DFT results

PBEsol predicts that the band of the antisymmetric C-H stretch of CH3 bonded to Si (3 modes per cell) at the reacting site after the step SiMe3* → SiMe2* + Me* (earlier: SiMe3(NMe2) dissociates at its bond to NMe2) on clean Ru(0001) surface (1.0 nm² surface cell) (remark: the product may have lower forms) has a mean bond length ⟨r⟩ of the stretching bonds of 1.103 Å.

r2SCAN+rVV10 predicts that the band of the O-H stretch of weakly hydrogen-bonded OH bonded to Si (one mode per cell) at the reacting site before the step O-HfCl3* + H2 → O-HfHCl2* + HCl (earlier: HfCl4 binds at O-H and loses Cl as HCl) on α-cristobalite SiO2(101) with 4.9 single silanols per nm² (1.6 nm² cell) has a mean bond length ⟨r⟩ of the stretching bonds of 0.963 Å, a longitudinal interatomic force constant (Cartesian IFC) of the bond of 48.8 eV/Å² and a H···Cl hydrogen-bond length of 2.59 Å.

PBEsol gives the band of the Si-H stretch of SiH bonded to two Ge and Si (one mode per cell) at the reacting site after the step SiH2* → SiH* + H* (bridging neighbouring atoms of two dimers in one row (Ge and Ge)) on otherwise clean Si(001)-2×1, with its top layer of Ge (2.4 nm² surface cell) (remark: the product may have lower forms) a mean bond length ⟨r⟩ of the stretching bonds of 1.530 Å.

rev-vdW-DF2 predicts that the band of the symmetric N-C stretch of CH3 bonded to N (3 modes per cell) at the reacting site after the step S-H* + Hf(NMe2)4 → S-Hf(NMe2)3* + HNMe2 on Ge(100)-(2×1) surface made up of H–Ge–Ge–SH dimers with all SH groups on one side of the row (1.3 nm² surface cell) (remark: the product may have lower forms) has a mean bond length ⟨r⟩ of the stretching bonds of 1.454 Å.

r2SCAN+rVV10 predicts that the band of the C-O stretch of CO bonded to Ru (the lower in wavenumber of 2 such; one mode per cell) at the reacting site after the step Ru(dmbd)(CO)3 → Ru(dmbd)(CO)2* + CO (dmbd = 2,3-dimethylbutadiene) on (0001) face of beta-Si3N4 carrying 6.0 NH2 sites and 6.0 NH sites per nm² (1.5 nm² surface cell) (remark: the product may have lower forms) has a mean bond length ⟨r⟩ of the stretching bonds of 1.162 Å and a longitudinal interatomic force constant (Cartesian IFC) of the bond of 91.5 eV/Å².

r2SCAN+rVV10 gives the band of the Ru-C stretch of C bonded to O and Ru (one mode per cell) at the reacting site after the step Ru(dmbd)(CO)3 → Ru(dmbd)(CO)2* + CO (dmbd = 2,3-dimethylbutadiene) on hydroxylated α-Al2O3(0001) surface with 15.3 bridging OH groups per nm² (1.4 nm² surface cell) (remark: the product may have lower forms) a mean bond length ⟨r⟩ of the stretching bonds of 1.878 Å and a longitudinal interatomic force constant (Cartesian IFC) of the bond of 11.3 eV/Å².

rev-vdW-DF2 predicts that the band of the C-C stretch of CH3 bonded to C (one mode per cell) at the reacting site after the step O-H* + ZnEt2 → O-ZnEt* + C2H6 on amorphous InGaZnO4 surface with 6.9 OH groups per nm² (1.2 nm² surface cell) (remark: one small patch, and a learned potential made the glass; the product may have lower forms) has a mean bond length ⟨r⟩ of the stretching bonds of 1.533 Å.